Simulation summary

monoclinic ZrO2 [P21/c], complex of nitrogen on the oxygen site and magnesium on the zirconium site, charge 0, spin 1/2, on the O site with 3 Zr at a mean 2.09 Å, about C1 symmetry, nucleus: Zr with 6 O at 2.11 to 2.22 Å and 1 N at 2.24 Å, 2.24 Å from the atom with the most spin by r2SCAN on HSE06 geometries (remark: the isotropic part is numerically unsure by about 3 MHz; the isotropic part lacks core polarization; in a test radical the isotropic part was over 25% off the all-electron value) => isotropic component of the ⁹¹Zr hyperfine tensor 15.3 MHz